Calculated properties

Q: What does rev-vdW-DF2 give for the reaction Co(CH3C(O)CC(CH3)O)(acac)2* → Co(acac)2* + CH3C(O)CC(CH3)O* on Co/Si-terminated CoSi2(110) (acac: acetylacetonate) (remark: this method missed its lab check; the barrier may be too low, as DFT didn't follow the whole path; the saddle is mainly another motion than the bond's breaking)?
A: The activation energy from the adsorbed reactant is 0.17 eV.